Simulation summary

isolated neutral As–Sb atom pair, lowest of the calculated electronic states
functional: scalar-relativistic r2SCAN
energy of the HOMO with the atoms 0.3 Å apart: -2.93 eV
energy of the HOMO with the atoms 0.35 Å apart: -3.76 eV
energy of the HOMO with the atoms 0.4 Å apart: -1.07 eV
energy of the HOMO with the atoms 0.45 Å apart: -2.64 eV
energy of the HOMO with the atoms 0.5 Å apart: -3.75 eV
energy of the HOMO with the atoms 0.6 Å apart: -3.26 eV

a-SiO2 with a low mass density, one He atom, at one supercell's bottleneck, ringed by 9 Si and 9 O atoms and centred 2.86 Å from the nearest atom of the empty host, with a closest He–O contact of 2.88 Å
functional: r2SCAN+rVV10
remark: not checked against measurements; the glass is a bond-switching model
permeation energy barrier ΔE_perm (top of the easiest pathway through the glass, with the free gas as zero): -0.01 eV
bottleneck energy of the easiest diffusion path through the glass, relative to the most stable site: 0.03 eV
zero-point energy (ZPE) correction to the energy barrier for permeation: 0.02 eV

gaseous HfCl(OMe)3, name: chlorotrimethoxohafnium
functional: binary-encounter-Bethe (BEB) theory on Hartree-Fock orbitals with an ωB97M-V threshold
remark: not checked against measurements; Hartree-Fock's electronic state may differ from DFT's
maximum total electron-impact ionization cross section: 19.6 Å²
electron impact energy at maximum σ_ion: 82 eV

bare Si0.5Ge0.5(100), with buckled dimers (p(2×2)), one impact of a neutral 25 eV Ar atom, incident along the normal, aimed at a point 0.1 Å from the highest Si atom, on a line that passes 0.10 Å from Si 0.9 Å below the top and 1.97 Å from Ge 3.1 Å below the top, slab at 0 K, depths below the host's highest atom, negative above it
functional: r2SCAN molecular dynamics
remark: one trajectory, not a mean
projectile kinetic energy E_k at time 1.2 fs: 25.02 eV
projectile kinetic energy E_k at time 7.1 fs: 24.93 eV
projectile kinetic energy E_k at time 13 fs: 24.39 eV
projectile kinetic energy E_k at time 19.1 fs: 22.18 eV
projectile kinetic energy E_k at time 26 fs: 10.02 eV
projectile kinetic energy E_k at time 27.5 fs: 6.28 eV

gas-phase reaction [AgBr]2 → 2 AgBr
functional: ωB97M-V//PBE0-D3(BJ)
remark: not checked against measurements
ΔH_diss(298 K): 184.2 kJ/mol
Gibbs free energy of reaction at 298 K and 1 bar: 142 kJ/mol
Gibbs free energy of reaction at 500 K and 1 bar: 112 kJ/mol
Gibbs free energy of reaction at 700 K and 1 bar: 82 kJ/mol

an O vacancy in amorphous InGaZnO4 of low density (4.75 g/cm³), 168-atom sample no. 1
functional: HSE06 (relaxed in HSE06) + transition-state theory with r2SCAN prefactors
remark: a learned potential made the glass; not checked against measurements
log10 of the defect diffusion coefficient in cm²/s at 100 °C, with the Fermi level at the CBM and trapping at charge 0: -31.0
log10 of the defect diffusion coefficient in cm²/s at 200 °C, with the Fermi level at the CBM and trapping at charge 0: -24.7
log10 of the defect diffusion coefficient in cm²/s at 300 °C, with the Fermi level at the CBM and trapping at charge 0: -20.5
log10 of the defect diffusion coefficient in cm²/s at 400 °C, with the Fermi level at the CBM and trapping at charge 0: -17.6

monoclinic HfO2, point defect Au_Hf, overall spin moment 1 μB when the defect charge is -2, 0 μB when it is -3
functional: HSE06 + one-dimensional multiphonon theory
remark: it has rearranged away from the named sites; the carrier changes its orbital on the way; one vibration describes it poorly; such values missed their lab check badly, and real capture can be far faster
σ_n(T = 300 K) for direct multiphonon capture of an electron at a defect of charge -2: 7.3e-22 cm²
σ_n(T = 150 K) for direct multiphonon capture of an electron at a defect of charge -2: 2.3e-23 cm²
σ_n(T = 450 K) for direct multiphonon capture of an electron at a defect of charge -2: 4.8e-21 cm²
direct multiphonon electron capture coefficient at room temperature for the defect in charge state -2: 6.8e-15 cm³/s
thermal activation energy of σ_n near 300 K, electron capture at q = -2: 0.12 eV

TiN in Fm-3m, #225, Ag_i migration
functional: r2SCAN meta-GGA
q_Bader(Ag) at the transition state: 0.28 e
transition-state silver magnetic moment: 0.0 μ_B
relaxation volume ΔV_rel at the transition state: 26.9 Å3
nearest silver-nitrogen distance at the transition state: 1.93 Å
nearest silver-titanium distance at the transition state: 2.20 Å